Calculated properties

r²SCAN with half a core hole predicts that an O atom (neighbours Ga at 1.82 Å (which has 4 O), In at 2.08 Å (5 O), In at 2.18 Å (5 O)) in a-InGaZnO$_{4}$ (low density, 4.75 g/cc) (defect-free, quenched sample 1, 1 eV broadening, energy scale calibrated to ZnO's measured peak) (remark: such values missed their lab check; a learned potential made the glass) has an onset energy of the oxygen K-edge NEXAFS spectrum at the 0.25 Mb level of 531.45 eV, a center of mass of the O K-edge XAS spectrum between 528 and 548 eV of 538.84 eV, an E$_{peak}$ (O K-edge XAS, peak 1 of 3) of 534.9 eV, an O K-edge photoabsorption peak location (no. 2 of 3) of 538.6 eV and an oxygen K-edge NEXAFS peak position (3rd peak out of 3) of 542.5 eV.